DFT results

the product complex of the gas-phase silylation Nb((CH3)3CN)(N(CH3)2)3 + Si2H6 → Nb((CH3)3CN)(N(CH3)2)2(SiH3) + SiH3N(CH3)2 (multiplicity = 1) was studied in ωB97X-D3(BJ), where its Nb-N distance (bond that the reaction breaks) equals 2.42 Å, its Nb-N Mayer bond order (bond that the reaction breaks) equals 0.26, its Si-Si distance (bond that the reaction breaks) equals 3.61 Å, its Si-Si Mayer bond order (bond that the reaction breaks) equals 0.03, its Nb-Si distance (bond that the reaction forms) equals 2.65 Å and its Nb-Si Mayer bond order (bond that the reaction forms) equals 0.93.
Within B3LYP-D4/C-PCM, the second transition state in the aqueous cleavage of the Nb-N bond of NbO(OH)2-NHNbO(OH)2 (a cluster model of the oxidised surface of a nitride of Nb) by H3PO4 (3 further explicit waters, etchant at 1 mol/L, a path on which the metal first binds the new group; at this point: H transfer) is found to have a Nb-N distance (bond to the leaving group) of 2.217 Å and a magnitude of the imaginary frequency of 499 cm-1.
the gas-phase silylation Nb((CH3)3CN)(N(CH3)2)3 + Si2H6 → Nb((CH3)3CN)(N(CH3)2)2(SiH3) + SiH3N(CH3)2 was studied in ωB97X-D3(BJ), where its Nb-N distance (reacting bond in the first reactant) equals 2.00 Å, its Nb-N Mayer bond order (reacting bond in the first reactant) equals 0.85, its Hirshfeld charge on the Nb in the first reactant equals 0.78 e, its Si-Si distance (reacting bond in the second reactant) equals 2.33 Å, its Si-Si Mayer bond order (reacting bond in the second reactant) equals 0.95 and its Hirshfeld charge on the Si at the reaction site in the second reactant equals 0.2 e.
Within ωB97X-D3(BJ), the product complex of the gas-phase protolysis Nb((CH3)3CN)(N(CH3)2)3 + HCl → Nb((CH3)3CN)(N(CH3)2)2Cl + HN(CH3)2 (multiplicity = 1) is found to have a Nb-N distance (bond that the reaction breaks) of 2.41 Å, a Nb-N Mayer bond order (bond that the reaction breaks) of 0.34, a H-Cl distance (bond that the reaction breaks) of 2.63 Å, a H-Cl Mayer bond order (bond that the reaction breaks) of 0.00, a Nb-Cl distance (bond that the reaction forms) of 2.46 Å and a Nb-Cl Mayer bond order (bond that the reaction forms) of 0.83.
Within ωB97X-D3(BJ), an intermediate of the gas-phase ligand exchange Nb((CH3)3CN)(N(CH3)2)3 + SiH2Cl2 → Nb((CH3)3CN)(N(CH3)2)2Cl + SiH2ClN(CH3)2 (2S+1 = 1, bonds present: old and new, off-path structure) is found to have a Nb-N distance (bond that the reaction breaks) of 2.19 Å, a Nb-N Mayer bond order (bond that the reaction breaks) of 0.48, a Si-Cl distance (bond that the reaction breaks) of 2.15 Å, a Si-Cl Mayer bond order (bond that the reaction breaks) of 0.84, a Nb-Cl distance (bond that the reaction forms) of 2.85 Å and a Nb-Cl Mayer bond order (bond that the reaction forms) of 0.37.
gaseous Nb(NtBu)(OH)3⁻ (doublet, anion of: (tert-butylimido)trihydroxoniobium) was studied in ωB97X-D3(BJ), where its Nb-N distance equals 1.798 Å, its shortest Nb-O distance (center to ligand) equals 1.984 Å, its longest Nb-O distance (center to ligand) equals 2.044 Å, its smallest N-Nb-O angle equals 112 degrees, its largest N-Nb-O angle equals 116 degrees and its smallest O-Nb-O angle equals 81 degrees.
the first transition state in the aqueous cleavage of the Nb-N bond of NbO(OH)2-NHNbO(OH)2 (a cluster model of the oxidised surface of a nitride of Nb) by HF2⁻ (3 further explicit waters, etchant at 1 mol/L, a path on which the metal first binds the new group; at this point: Nb-F forms) was studied in B3LYP-D4/C-PCM, where its Nb-N distance (bond to the leaving group) equals 2.171 Å, its magnitude of the imaginary frequency equals 47 cm-1, its Nb-F distance (forming bond) equals 3.162 Å and its angle between the forming bond and the bond to the leaving group equals 64 degrees.
Within ωB97X-D3(BJ), the gas-phase ligand exchange NbCl5 + Al(N(CH3)2)3 → Nb(N(CH3)2)Cl4 + Al(N(CH3)2)2Cl is found to have a Nb-N distance (new bond in the first product) of 1.88 Å, a Nb-N Mayer bond order (new bond in the first product) of 1.28, a Hirshfeld charge on the Nb in the first product of 0.76 e, a Al-Cl distance (new bond in the second product) of 2.10 Å, a Al-Cl Mayer bond order (new bond in the second product) of 1.13 and a Hirshfeld charge on the Al in the second product of 0.57 e.
Within ωB97X-D3(BJ), gaseous Nb(NMe2)4⁻ (singlet, anion of: tetrakis(dimethylamido)niobium) (remark: a ground state's spin is unsure; the ion is at best metastable) is found to have a Nb-N distance (center to ligand) of 2.035 Å, a smallest N-Nb-N angle of 99 degrees and a largest N-Nb-N angle of 133 degrees.
the first intermediate in the aqueous cleavage of the Nb-N bond of NbO(OH)2-NHNbO(OH)2 (a cluster model of the oxidised surface of a nitride of Nb) by H2O2 (keeping its O-O bond) (3 further explicit waters, etchant at 1 mol/L, a path on which the metal first binds the new group; at this point: with the bond whole and a new group other than water on the metal) was studied in B3LYP-D4/C-PCM, where its Nb-N distance (bond to the leaving group) equals 2.285 Å.
gaseous Nb(NtBu)I3 was studied in PBE0-D3(BJ), where its Nb-N distance (centre to ligand) equals 1.711 Å, its Nb-I distance (centre to ligand) equals 2.650 Å, its intrinsic atomic orbital charge on the central Nb equals 0.93 e and its Bader charge on the central Nb equals 1.97 e.
the third transition state in the aqueous cleavage of the Nb-N bond of NbO(OH)2-NHNbO(OH)2 (a cluster model of the oxidised surface of a nitride of Nb) by H3PO4 (3 further explicit waters, etchant at 1 mol/L, a path on which the metal first binds the new group; at this point: Nb-O forms) was studied in B3LYP-D4/C-PCM, where its Nb-N distance (bond to the leaving group) equals 2.184 Å, its magnitude of the imaginary frequency equals 78 cm-1, its Nb-O distance (forming bond) equals 2.833 Å and its angle between the forming bond and the bond to the leaving group equals 88 degrees.
the gas-phase proton-transfer reaction NbI$_{5}$ + N$_{2}$H$_{4}$ → Nb(NH$_{2}$NH)I$_{4}$ + HI was studied in ωB97X-D3(BJ), where its Nb-N distance (new bond in the first product) equals 1.92 Å, its Nb-N Mayer bond order (new bond in the first product) equals 1.53, its Hirshfeld charge on the Nb in the first product equals 0.52 e, its H-I distance (new bond in the second product) equals 1.61 Å and its H-I Mayer bond order (new bond in the second product) equals 0.99.
gaseous Nb(NMe2)⁻ (quartet, anion of: (dimethylamido)niobium) was studied in ωB97X-D3(BJ), where its Nb-N distance equals 2.000 Å.
gaseous Nb(NtBu)F2⁺ (singlet, cation of: (tert-butylimido)difluoroniobium) was studied in ωB97X-D3(BJ), where its Nb-N distance equals 1.692 Å, its Nb-F distance (center to ligand) equals 1.837 Å, its F-Nb-F angle equals 113 degrees and its F-Nb-N angle equals 105 degrees.
Within ωB97X-D3(BJ), the gas-phase protolysis Nb((CH3)3CN)(N(CH3)2)3 + HCl → Nb((CH3)3CN)(N(CH3)2)2Cl + HN(CH3)2 is found to have a Nb-N distance (reacting bond in the first reactant) of 2.00 Å, a Nb-N Mayer bond order (reacting bond in the first reactant) of 0.85, a Hirshfeld charge on the Nb in the first reactant of 0.78 e, a H-Cl distance (reacting bond in the second reactant) of 1.28 Å and a H-Cl Mayer bond order (reacting bond in the second reactant) of 0.99.